We ran HSE06 on r2SCAN geometries on a Zn atom (bonded to 4 O; 3.84 Å from the defect) at interstitial H (charge -1; as H on metal; nearest metals Zn at 1.7 Å, In at 2.0 Å, Zn at 2.1 Å, Ga at 2.7 Å and Ga at 3.4 Å) in non-crystalline InGaZnO4 formed by cooling at 270 kelvin per picosecond (remark: such values missed their lab check; a learned potential made the glass; usually not the lowest form at this charge) and found that its ⁶⁷Zn NQCC (C_Q) is 26.7 MHz.